Calculated properties

At the Boltzmann equation in PET-MAD (on a structure that the potential relaxed and DFT didn't) level, GeSiO4 (space group I-4) (temperature: 300) shows a free path beyond which half of the heat is carried at 300 K by the Boltzmann equation in a learned potential of 24.5 nm. At the r2SCAN meta-GGA level, tetragonal Lu-Pd-Au compound LuPd2Au (space group P4/mmm) shows a density of 14.13 g/cm³, an energy above competing phases of -8 meV/atom, a cohesive energy of 4.90 eV/atom and a states at Fermi level of 0.16 per eV per atom. At the r2SCAN with spin-orbit coupling level, hexagonal tantalum molybdenum sulfide (Ta2MoS6) (space group P-62m) shows a mean spin splitting at the Fermi level in r2SCAN of 39 meV. According to r2SCAN meta-GGA, CsTlO2 (space group R-3m) has an electronic permittivity of 2.71, a lowest optical vibration at Γ of 52 cm⁻¹ and a highest vibration at Γ, with the longitudinal shift of 765 cm⁻¹. According to Boltzmann equation in r2SCAN, ThCu2P2 (space group P-3m1) (temperature: 300) has a mean lattice thermal conductivity at 300 K by the Boltzmann equation in r2SCAN of 9.03 W/(m K) and a share of the lattice thermal conductivity that is tunnelling between modes at 300 K by the Boltzmann equation in r2SCAN of 1 %. According to r2SCAN+rVV10, trigonal Zr3N2I4 (space group P3m1) has a net magnetic moment of 0.00 μB per atom. According to r2SCAN meta-GGA, LiIrAl2 (space group Fm-3m) has a resistivity at 300 K of a square wire 8 nm wide in r2SCAN of 21.6 μΩ cm. At the r2SCAN meta-GGA level, cubic yttrium lead carbide (Y3PbC) (space group Pm-3m) shows a density of 6.82 g/cm³ and a states at Fermi level of 0.45 per eV per atom. At the HSE06 with spin-orbit coupling level, tetragonal WTeBr4 (space group I4) shows an excess of the least direct gap over the band gap with spin-orbit coupling in HSE06 of 0.11 eV and a valley splitting of the valence edge in HSE06 of 29 meV. According to r2SCAN meta-GGA, orthorhombic AuSe2Cl (space group Cmcm) (temperature: 300, doping: 20) has a conductivity mass with 10²⁰ electrons per cm³ at 300 K of 0.41 mₑ, a complexity factor with 10²⁰ electrons per cm³ at 300 K of 2.4, a conductivity mass with 10²⁰ holes per cm³ at 300 K of 0.21 mₑ, a complexity factor with 10²⁰ holes per cm³ at 300 K of 2.4 and a two-signed Seebeck coefficient at 300 K of 18 μV/K. At the HSE06 hybrid DFT level, rhombohedral lithium bismuth titanium oxide (LiBiTi2O6) (space group R3) shows an electronic permittivity of 5.38, a lowest optical vibration at Γ of 98 cm⁻¹ and a highest vibration at Γ, with the longitudinal shift of 845 cm⁻¹. According to r2SCAN+rVV10, CaPbF4 (space group I41/amd) has a volume of 15.1 Å³ per atom.